First-principles data

hydroxylated monoclinic HfO₂(1̄11) slab carrying 2.3 terminal OH groups, 2.3 bridging OH groups and 2.3 H₂O molecules per square nanometer of surface, F atom (bonded to Hf of the surface) of reacted NF3 (split into FNO (with O from the slab, with no bond to the surface) and 2 × F (on Hf)), surface coverage 0.76 nm⁻² / r²SCAN on r²SCAN+rVV10 geometries (remark: other products may be lower) / Bader effective charge of fluorine in the ground state -0.75 e / QTAIM charge of F in the presence of the core hole, including the hole's charge 0.01 e / change in adsorbate Bader electron population from the ground state to the core-hole state (overestimates electron transfer) 0.25
hydroxylated α-Al2O3(0001), with 15.3 bridging OH per nm², F atom (in a molecule with no bond to the surface; bonded to Cl; accepting 2 H bonds from O; one of 2 alike) of intact adsorbed ClF3, coverage 0.73 per nm² / r²SCAN on r²SCAN+rVV10 geometries (remark: less sure, as electrons probably drifted into a level that the hole pulls down) / QTAIM charge of F in the presence of the core hole, including the hole's charge 0.04 e / change in adsorbate Bader electron population from the ground state to the core-hole state (overestimates electron transfer) 0.27
β-Si3N4(0001) with 6.0 OH and 6.0 NH per nm², F atom (bonded to W; accepting 2 H bonds from O) of intact adsorbed WF6, coverage 0.67 per nm² / r²SCAN on r²SCAN+rVV10 geometries (remark: the surface is metastable, as it has a lower form; a bond of the surface opens) / Bader effective charge of fluorine in the ground state -0.72 e / QTAIM charge of F in the presence of the core hole, including the hole's charge -0.01 e / change in adsorbate Bader electron population from the ground state to the core-hole state (overestimates electron transfer) 0.16
cubic calcium fluoride (Fm3̄m), (Na_Ca–Hᵢ) defect complex, q = 0 / DFT-r2SCAN / average Bader charge of 2 F atoms 1.6 Å from the defect center -0.81 e / average Bader charge of 4 F atoms 2.5 Å from the defect center -0.85 e / average Bader charge of 2 F atoms 3.1 Å from the defect center -0.84 e / Bader charge of one Ca atom 3.4 Å from the defect center 1.68 e / Bader charge of one Ca atom 3.5 Å from the defect center 1.70 e / average Bader charge of 4 F atoms 3.9 Å from the defect center -0.85 e
an extra F atom in amorphous W4N, in one cell, at the most stable site, with nearby atoms W 2.12, W 2.17, W 2.28 Å away / DFT-r2SCAN (remark: a learned potential made the glass) / net Bader charge of the fluorine atom -0.76 e / F partial volume (approx.) 2.1 Å³ / greatest distance moved by a host atom (one of the nitrogen atoms) 1.46 Å
AlN(0001) with 75% F coverage relative to the top-layer Al sites, surface F atom (bonded to Al; accepting an H bond from N; 0.1 Å below the adsorbate-free surface's top heavy atom; F-Al 1.68 Å) beside intact adsorbed NH3, surface coverage 1.00 nm⁻² / r²SCAN on r²SCAN+rVV10 geometries (remark: the slab has an unscreened polarization field; a bond of the surface opens) / Bader effective charge of fluorine in the ground state -0.86 e / QTAIM charge of F in the presence of the core hole, including the hole's charge -0.02 e
bare (111)-oriented aluminum surface, F atom (in F3S, which has no bond to the surface; bonded to S; F-S 1.68 Å) of reacted SF6 (split into F3S (with no bond to the surface) and 3 × F (on Al)), surface coverage 0.91 nm⁻² / r²SCAN on r²SCAN+rVV10 geometries (remark: other products may be lower) / Bader effective charge of fluorine in the ground state -0.59 e
additional F atom in a-Ru₃₇Ta₃₇N₂₆, in one cell, at the highest saddle of the easiest endless path, with nearby atoms Ta 2.07, Ta 2.12, Ru 2.17 Å away / DFT-r2SCAN (remark: a learned potential made the glass) / net Bader charge of the fluorine atom -0.82 e / F partial volume (approx.) 7.4 Å³ / greatest distance moved by a host atom (one of the nitrogen atoms) 1.67 Å
additional F atom in a-Hf₄₁Si₁₁N₄₈, in one cell, at the most stable site, with nearby atoms Hf 2.10, Hf 2.15, N 2.67 Å away / DFT-r2SCAN (remark: a learned potential made the glass) / net Bader charge of the fluorine atom -0.81 e / F partial volume (approx.) 0.5 Å³ / greatest distance moved by a host atom (one of the hafnium atoms) 0.46 Å
GaAs(110) with one OH adsorbed at each top-layer Ga site and one H at each top-layer As site, F atom (in F5W; bonded to W; F-W 1.87 Å) of the adsorbed product of the step O-H* + WF6 → O-WF5* + HF, surface coverage 0.74 nm⁻² / r²SCAN on r²SCAN+rVV10 geometries (remark: the surface is metastable, as it has a lower form; the product may have lower forms) / Bader effective charge of fluorine in the ground state -0.62 e
clean (101̄0) surface of wurtzite ZnO, F atom (in F5W; bonded to W; F-W 1.87 Å) of the adsorbed product of the step WF6 → WF5* + F*, surface coverage 0.75 nm⁻² / r²SCAN on r²SCAN+rVV10 geometries (remark: the product may have lower forms; less sure, as electrons probably drifted into a level that the hole pulls down) / QTAIM charge of F in the presence of the core hole, including the hole's charge 0.05 e / change in adsorbate Bader electron population from the ground state to the core-hole state (overestimates electron transfer) 0.46
trimethylsilylated α-cristobalite SiO₂(101) (2.4 OSiMe3/nm², 2.4 OH/nm²), F atom (in a molecule with no bond to the surface; bonded to Cl) of intact adsorbed ClF3, surface coverage 0.61 nm⁻² / r²SCAN on r²SCAN+rVV10 geometries (remark: one of several forms of this termination; at best metastable, as a reacted form is lower; less sure, as electrons probably drifted into a level that the hole pulls down; a charge-transfer final state, so the main line may lie higher) / QTAIM charge of F in the presence of the core hole, including the hole's charge 0.10 e / change in adsorbate Bader electron population from the ground state to the core-hole state (overestimates electron transfer) 0.57